PBEsol run on orthorhombic Ag2O3 (silver sesquioxide) (Fdd2), ε_biax = -1% in the (100) plane finished: minimum optical phonon frequency ω_min at the Γ point (imaginary modes negative) = 104.9 1/cm
r²SCAN run on tetragonal AuH5Rb2 (I4mm) finished: minimum optical phonon frequency ω_min at the Γ point (imaginary modes negative) = 63.52 1/cm
r2SCAN+D3(BJ) run on orthorhombic InPO4 (indium orthophosphate) (Cmcm), lattice parameters set to BiPO4 values finished: minimum optical phonon frequency ω_min at the Γ point (imaginary modes negative) = -36.03 1/cm, average ε_∞ = 3.575, long-wavelength refractive index n_∞ averaged over polarisation directions = 1.891; vs experiment: unstrained InPO4 (orthorhombic, Cmcm): refractive index = 1.608 (least principal value)
MACE-MPA-0 (machine-learned potential) run on rhombohedral Al3PdSc2 (R-3m) finished: minimum optical phonon frequency ω_min at the Γ point (imaginary modes negative) = 91.51 1/cm
Stillinger-Weber (force field) run on rhombohedral ordered Cd0.75Zn0.25Se (R3m), external pressure of 3 GPa finished: minimum optical phonon frequency ω_min at the Γ point (imaginary modes negative) = 50.23 1/cm
MACE-MPA-0 (machine-learned potential) run on orthorhombic Ca2CdO3 (Immm) finished: minimum optical phonon frequency ω_min at the Γ point (imaginary modes negative) = 114.6 1/cm
PET-MAD-S 1.6 (machine-learned potential) run on orthorhombic ordered Hf0.5Ti0.5Nb4 (Cmmm) finished: minimum optical phonon frequency ω_min at the Γ point (imaginary modes negative) = 29.43 1/cm
r²SCAN run on Zr2CoSi2 (C2/m), +1.6% uniaxial strain along [010], other dimensions held finished: minimum optical phonon frequency ω_min at the Γ point (imaginary modes negative) = 124.2 1/cm